Calculated properties

| Crystal | Space group | System | Theory | Remark | Distance between Sn and its nearest neighbor P in the 0 charge state [Å] | Sn dopant offset from the lattice site at q = 0 [Å] |
|---|---|---|---|---|---|---|
| indium aluminum phosphide InAl3P4 | P-43m | Sn on the Al site (Sn_Al), an ordered alloy | r²SCAN | this charge state isn't settled | 2.59 | 0.02 |